Computed values

Compound & Symmetry & Method & Formation energy [eV/atom] \\
\hline
Cu$_{2}$Ta & #63 & PET-OMat-S (machine-learned potential) & 0.13 \\
H$_{2}$InCl$_{5}$ & #1 & rev-vdW-DF2 & -0.83 \\